Calculated properties

[r2SCAN with HSE06 band edges] BaSr3F8 (space group Pm-3m), O on F's site: (+2/+1) charge transition level above the VBM = 0.62 eV, (+2/+1) charge transition level below the CBM = 8.01 eV, (+1/0) charge transition level above the VBM = 1.80 eV, (+1/0) charge transition level below the CBM = 6.83 eV, (0/−1) charge transition level above the VBM = 4.39 eV, (0/−1) charge transition level below the CBM = 4.24 eV
[r2SCAN] NiSi64(100) (space group No. 215), NiSi8-terminated, with 8 Si beneath, from the bulk band edges: ionisation energy = 4.92 eV
[HSE06] anatase TiO2 (space group I41/amd), interstitial H: μ_spin(q = +1) = 0 Bohr magnetons
[r2SCAN] MnxZn1−xPd (x = 0.25) (space group No. 123), chemically disordered alloy: mixing enthalpy ΔH_mix = 11.1 meV per atom, mixing enthalpy interaction parameter = 0.118 eV per shared site, theoretical density = 9.92 g/cm³, volume expansion relative to Vegard's rule = 0.3 %
[HSE06] triclinic bismuth niobate, tin dopant on a bismuth site (Sn_{Bi}), lattice site 2i, frac. coords [0.22, 0.17, 0.13]: (+1/−1) charge transition level above the VBM = 2.48 eV, (+1/−1) charge transition level below the CBM = 1.37 eV
[r2SCAN+rVV10 with HSE06 band edges] 2H-tungsten disulfide, silicon interstitial defect (Si_{i}): (+2/+1) charge transition level above the VBM = 0.82 eV, (+2/+1) charge transition level below the CBM = 0.76 eV
[r2SCAN+rVV10 with HSE06 band edges] ScSbTe3 (space group No. 62), magnesium dopant on a scandium site (Mg_{Sc}), growth conditions most conducive to defect formation: defect formation energy E^f for a mid-gap Fermi level = 0.21 eV
[r2SCAN with HSE06 band edges] yttrium gallium garnet (Y3Ga5O12), yttrium-on-gallium antisite (Y_{Ga}), Wyckoff position 16a (0, 0, 0): (+1/0) charge transition level above the VBM = 0.80 eV, (+1/0) charge transition level below the CBM = 4.55 eV
[r2SCAN] Ca2GeB2O7(101) (space group No. 113), terminated by O (out of BO3), with Ca, BO2 (out of BO3) and GeO beneath: out-of-plane displacement of outer oxygen atoms (positive away from the slab centre) = -0.23 angstrom
[r2SCAN with HSE06 band edges] SrCu2O4 (space group I41/a), C on O's site, in equilibrium with the phases into which the crystal would decompose (remark: further charges may be stable): defect formation energy E^f for a mid-gap Fermi level = 5.94 eV
[r2SCAN+rVV10] Sr2MnSb2(010) (space group No. 62), Sr2MnSb2-terminated, with SrSb beneath, from the bulk band edges: ionisation energy = 4.11 eV
[r2SCAN] LaIrIn4(100) (space group No. 63), LaIrIn4-terminated, with LaIrIn4 beneath: WF = 4.03 eV